First-principles data

aniline adsorbed on bare Si(111), with adatoms and rest atoms (2×2), molecular adsorbate, areal density 0.65 nm⁻² / r2SCAN+rVV10 / vacuum level shift on adsorption: -0.35 eV